DFT results

PBEsol on HSE06 geometries predicts that Al on Zr's site next to Si on Zr's site in monoclinic ZrO2 in P21/c (charge 0, spin 1/2, about C1 symmetry, nucleus: Zr with 7 O at 2.04 to 2.36 Å, 2.16 Å from the atom with the most spin) (remark: a lower, rearranged state exists) has a C$_{Q}$(⁹¹Zr) of 28.1 MHz and a N↑ − N↓ in the atom's Voronoi cell of -0.003 electrons.
PBEsol on HSE06 geometries predicts that the Sr$_{Hf}$-Y$_{Hf}$ complex in HfZrO$_{4}$ (HZO) in Pc (polar orthorhombic phase, Hf and Zr in alternate (001) planes, charge 0, spin 1/2, about C1 symmetry, nucleus: Zr with 7 O at 2.06 to 2.23 Å, 2.13 Å from the atom with the most spin) (remark: a lower, rearranged state exists) has a C$_{Q}$(⁹¹Zr) of 31.4 MHz and a N↑ − N↓ in the atom's Voronoi cell of -0.015 electrons.